Computed values

PBE predicts that a neutral Pt self-interstitial (Pt_i) in Pt (27-atom host supercell) has a maximum displacement of a host atom from its unrelaxed position of 0.389 Å.
PBE gives a neutral K self-interstitial (K_i) in NbTaK2O6 [Fm-3m] (30-atom host supercell) a maximum displacement of a host atom from its unrelaxed position of 0.464 Å.
PBE gives neutral Li in an interstitial position (Li_i) in Si2CGe [P3m1] (32-atom host supercell) a maximum displacement of a host atom from its unrelaxed position of 0.192 Å.
PBE+D3(BJ) predicts that neutral H in an interstitial position (H_i) in gamma-GaSe [R3m] (28-atom host supercell) has a maximum displacement of a host atom from its unrelaxed position of 0.540 Å.
r2SCAN gives a neutral O vacancy (V_O) (site 4 of 4) in Ru3WO8 [Pmmm] (24-atom host supercell) (remark: doubtful: the cells may differ in a second way, such as a distortion that only some of them made, so their differences needn't come from the stated change) a maximum displacement of a host atom from its unrelaxed position of 0.308 Å.
PBE+D3(BJ) gives neutral H in an interstitial position (H_i) in ZrHf2S5Te [P3m1] (36-atom host supercell) a maximum displacement of a host atom from its unrelaxed position of 0.157 Å.
PBE gives neutral H in an interstitial position (H_i) in AlIn2P2Sb [I4mm] (30-atom host supercell) a maximum displacement of a host atom from its unrelaxed position of 1.850 Å.
PBEsol gives a neutral Lu interstitial in LuTe2 [P4/nmm] (24-atom cell) a maximum displacement of a host atom from its unrelaxed position of 0.735 Å.